formula  symmetry  method  n(Y 4d) per atom summed over filled states  centroid of the occupied Y 4d PDOS (EF = 0) [eV]  n(Cu 3d) per atom summed over filled states  centroid of the occupied Cu 3d PDOS (EF = 0) [eV]  n(Zn 3d) per atom summed over filled states  centroid of the occupied Zn 3d PDOS (EF = 0) [eV]
Y2Cu4Zn5  Immm  r2SCAN  2.7  -2.23  9.8  -3.28  10  -7.42